Computed values

ZrSi2-type LuGe2 by r²SCAN (remark: not checked against measurements) -> electron-phonon coupling strength λ 0.634, electron–phonon transport coupling parameter λtr for current along a 0.742, transport electron-phonon coupling constant λtr along b 0.638, transport EPC constant λtr (c axis) 0.716, ω_log 13.4 meV
an isolated pair of neutral Ar and Tc atoms, lowest electronic state found, positive if the Tc end is positive by scalar-relativistic r²SCAN -> dipole moment at R = 0.25 Å -0.11 D, dipole moment at R = 0.3 Å -0.40 D, dipole moment at R = 0.35 Å -1.53 D, dipole moment at R = 0.4 Å -3.02 D, dipole moment at R = 0.45 Å 0.15 D, dipole moment at R = 0.5 Å -0.13 D
the gas-phase abstraction RhCl3 + SiH3 → RhCl2 + SiH3Cl by transition-state theory with Eckart tunneling on CCSD(T)//ωB97X-D3(BJ) (remark: not checked against measurements; in ωB97M-V at 300 °C it's limited by collisions, so only an upper bound; a ground state's spin is unsure; a large T1 diagnostic; needs a change of spin, so may be far slower; overstated, as the saddle lies below the reactants; its basis overbinds saddles with such heavy atoms, so the barrier is probably too low) -> doublet-channel log_10[k∞(100 °C)/(cm³ molecule⁻¹ s⁻¹)] -9.4, doublet-channel log_10[k∞(200 °C)/(cm³ molecule⁻¹ s⁻¹)] -9.3, doublet-channel log_10[k∞(300 °C)/(cm³ molecule⁻¹ s⁻¹)] -9.3, doublet-channel log_10[k∞(400 °C)/(cm³ molecule⁻¹ s⁻¹)] -9.2
Ruddlesden-Popper Sr3Ti2O7 with 2 Hf for Ti in 2 formula units, lowest arrangement found, stress-free, space group Cc, the ideal Ruddlesden-Popper cell's axes a ≤ b by r²SCAN+rVV10 (remark: not checked against measurements; includes local shifts around the defects) -> polar displacement parallel to a averaged over titanium sites 0.058 Å, average polar displacement of Ti along b 0.058 Å, average c-axis polar displacement of titanium atoms 0.057 Å
Mo((CH3)3CN)2(N(CH3)2)2/O3 thermal ALD process for Mo on Mo(111), doses: 10 Pa for 2 s then 100 Pa for 10 s, with 5 s purges by a mean-field microkinetic model on optB88-vdW//rev-vdW-DF2 (worse than guessing on published processes) (remark: this model missed its lab check; the model has no sink for the precursor's carbon, so any that stays limits growth; no sign that the precursor is stable; saturation is unsure, as dense layers rebuild the surface) -> upper bound of the ALD temperature window, 50–400 °C scan 400 °C
wurtzite AlN with Sc on an Al site and O on an N site, paired, at the 180° domain wall on (21-30), an IDB* with a kink every 2½ cells, whose step moves those kinks, charge +1, defect at (0.333, 0.667, 0) and (0.333, 0.667, -0.5) of the non-polar parent's cell, one defect per 82 Å² of wall by r²SCAN on r²SCAN+rVV10 geometries (remark: not checked against measurements; uncorrected for its images' field, which can attract the wall) -> Eb to the domain wall (positive if attractive) 0.077 eV, absolute domain-to-domain energy difference of the defect 0.295 eV
amorphous ternary oxide containing indium and zinc in a mole ratio of 1 to 3, Zn atom (neighbours O at 1.91, 1.94, 2.05 and 2.07 Å; nearest metal Zn at 2.86 Å; 2.52 Å from the defect) at interstitial H (charge +1; as a hydroxyl; nearest metals Zn at 2.5 Å, Zn at 2.5 Å, Zn at 2.5 Å, Zn at 2.6 Å and Zn at 2.7 Å) by r²SCAN (remark: not checked against measurements; a learned potential made the glass; without the cell's charged background, about 0.2 eV higher per unit of positive charge; with the core hole its sign may differ) -> Zn 1s XPS binding energy shift (initial-state approximation) referenced to the mean of all Zn sites in the defect-free film -0.07 eV, initial-state chemical shift of the Zn 1s XPS binding energy from the same atom's defect-free value -0.16 eV
O-vacancy defect in a-In-Ga-Zn-O of metal composition In:Ga:Zn = 2:3:1 (atomic) by HSE06 (relaxed in HSE06) + transition-state theory with r²SCAN prefactors (remark: a learned potential made the glass; not checked against measurements) -> sample-to-sample σ of the diffusion activation energy Ea(D), charge +2, temperature range 100–400 °C 0.29 eV
H_i in a-Ga-Zn-O (Ga:Zn = 1:1), 162-atom sample no. 6 by HSE06 + transition-state theory with r²SCAN prefactors (remark: a learned potential made the glass; the activation energy is too high, to judge by measurements) -> activation energy of the defect diffusion coefficient, charge +1, 100–400 °C 1.17 eV, log₁₀(D₀ / cm² s⁻¹) for charge state +1, 100–400 °C -2.0
amorphous SiO2 on rutile SnO2(101), Sn atom (bonded to 5 O at 1.97 to 2.12 Å; 1.3 Å into the rutile SnO2 from the interface) in a stack by HSE06 ΔSCF (remark: atoms' shifts narrowly missed their lab check; one small model of the interface) -> core-level Sn 3d binding-energy shift (relative to the mean line inside the rutile SnO2) 0.92 eV
Ge, substitutional Re atom (Re_Ge), charge -1, no free-carrier scattering, 1e20 defects/cm³ by r²SCAN + T-matrix and Boltzmann transport (remark: this method missed its lab check on dopants that give free carriers) -> mean phonon-defect scattering rate τ⁻¹ at 0.5 THz from the force-constant perturbation VK alone 0.010 ns⁻¹, mean phonon-defect scattering rate τ⁻¹ at 1 THz from the force-constant perturbation VK alone 0.19 ns⁻¹, mean phonon-defect scattering rate τ⁻¹ at 1.5 THz from the force-constant perturbation VK alone 1.7 ns⁻¹, mean phonon-defect scattering rate τ⁻¹ at 2 THz from the force-constant perturbation VK alone 27 ns⁻¹, mean phonon-defect scattering rate τ⁻¹ at 3 THz from the force-constant perturbation VK alone 22 ns⁻¹, mean phonon-defect scattering rate τ⁻¹ at 4 THz from the force-constant perturbation VK alone 7.6 ns⁻¹
dissociation step AlH(N(CH3)3)(ad) → AlH(ad) + N(CH3)3(ad) on the Cu(111) slab by rev-vdW-DF2 (remark: this method missed its lab check) -> ETS − EIS, with the adsorbed reactant as initial state 0.66 eV
polar orthorhombic (Pca21) HfO2 with Lu on 12.5% of the cation sites and Nb on 12.5% of the cation sites, stress-free, one quasi-random Hf24Lu4Nb4O64 cell, uniform polarization reversal with the polar and spacer layers swapping roles by HSE06 on r²SCAN+rVV10 geometries (remark: another path to the same state is lower) -> calculated VBM–CBM gap (at the transition state) 5.03 eV
gas-phase dissociative electron attachment e⁻ + ZnCl(NMe2) → ZnCl + NMe2⁻ by PBE0-D3(BJ)//ωB97X-D3(BJ) (remark: not checked against measurements) -> thermodynamic threshold energy at 0 K 2.27 eV
B-doped wurtzite Al0.75Sc0.25N with B on 12.5% of cation sites, stress-free, one quasi-random Al30Sc12B6N48 cell by r²SCAN+rVV10 -> ECN of Al 4.0, average bond distance of Al to its bonded neighbors 1.895 Å, ECN of B 3.1, average bond distance of B to its bonded neighbors 1.526 Å, ECN of Sc 4.0, average bond distance of Sc to its bonded neighbors 2.085 Å
RuAl (Pm-3m), in compression along [111], other stresses relaxed by r²SCAN (remark: past the first instability in r2SCAN) -> true compressive stress at 12% compression 71.3 GPa, true compressive stress at 14% compression 90.4 GPa, true compressive stress at 16% compression 111.7 GPa, true compressive stress at 18% compression 135.3 GPa, true compressive stress at 20% compression 162.2 GPa, true compressive stress at 22% compression 193.8 GPa
gas-phase reaction Si(CH3)3(N(CH3)2) + Si(NH2)(OSiH3)3 → Si(CH3)3(NHSi(OSiH3)3) + HN(CH3)2, second reactant: a molecular model of an amino group on oxide; surface modeled: silicon oxynitride by ωB97X-D3(BJ) -> Si-N distance (new bond, first product) 1.75 Å, Mayer's bond order for the new silicon-nitrogen bond in the first-listed product 1.01, Hirshfeld atomic charge of the silicon at the reaction centre in the first product 0.43 e, newly formed H–N bond distance in product 2 1.01 Å, Mayer's bond order for the new hydrogen-nitrogen bond in the second-listed product 0.98
single interstitial Ru atom in a-TiN, relaxed from the largest voids, mean over sites by r²SCAN (remark: this method missed its lab check; a learned potential made the glass; the glass settled further at some sites; single hops understate the barrier to diffusion) -> smallest single-jump activation barrier 1.77 eV, transition-state solution energy for the easiest hop, relative to bulk ruthenium 2.75 eV
aq. reaction producing GeH4 + GeF(OH)3 from HF + Ge(OH)3(GeH3), undissociated molecules at 1 mol/L in pure water, no explicit solvent by DLPNO-CCSD(T)/CBS//B3LYP-D4 plus ωB97M-V/SMD solvation (remark: checked against only a few measurements; the continuum hydrates HF too weakly) -> Gibbs free energy of reaction at 25 °C -25.2 kJ/mol
OH⁺ + OH⁻ channel in electron-impact dissociation of gas-phase H2O2, parent molecule: hydrogen peroxide by ωB97M-V//ωB97X-D3(BJ) (remark: not checked against measurements) -> thermodynamic threshold energy at 0 K 13.34 eV
gas-phase dissociation Mo(CO)4(PMe3) → Mo(CO)3(PMe3) + CO by PBE0-D3(BJ)//ωB97X-D3(BJ) (remark: not checked against measurements) -> BDE at 0 K 1.77 eV
(Ca, Si)-codoped w-AlN with Ca on 25% and Si on 25% of cation sites, stress-free, one quasi-random Al24Ca12Si12N48 cell by r²SCAN -> ε⊥^S (static, E ⊥ c) 10.45, static dielectric tensor component ε33 at fixed strain 13.09
amorphous Al2O3 with 7.2 OH per nm², MoO2Cl2 adsorbed on a full inhibitor layer of pyrrole (bound by pyrrole + OH* → C4H4N* + H2O; 2.7 per nm²), 1.11 nm² cell, gas at 10 Pa by transition-state theory on optB88-vdW//r²SCAN+rVV10 (remark: not checked against measurements; one patch of a glass that a learned potential made; the slab has a lower form; with estimated vibrations) -> lg θeq for molecular adsorption at 400 °C, with no reactions considered -4.8
reaction NiCp2* → Ni(cyclo[CCHCHCHCH])(Cp)* + H* on Ni/Si-terminated NiSi(111) precovered with 1.9 (Cp) per nm², 1.54 nm² cell by optB88-vdW//rev-vdW-DF2 (remark: the same calculation in rev-vdW-DF2 missed its lab check on clean surfaces' barriers; any barrier to entering the layer is left out) -> transition-state energy referenced to the vapour-phase reactant -0.61 eV